{"compound": "Ta2C", "space_group": "P-3m1", "system": "migration of the B interstitial", "method": "RPBE on rescaled r2SCAN geometries", "remark": "not checked against measurements; a lower path may have been missed", "migration barrier for diffusion within the (001) plane (without zero-point energy) [eV]": 3.64, "migration barrier for diffusion within the (001) plane (with zero-point energy from r2SCAN) [eV]": 3.60}
{"compound": "Ni2Si", "space_group": "Pnma", "system": "migration of the S interstitial", "method": "PBEsol on rescaled r2SCAN geometries", "remark": "not checked against measurements; the small cell strains the interstitial, raising its energy; the small cell strains the saddle, raising its energy; an unconverged hop may be higher", "migration barrier for diffusion within the (001) plane (without zero-point energy) [eV]": 0.50, "migration barrier for diffusion within the (001) plane (with zero-point energy from r2SCAN) [eV]": 0.48}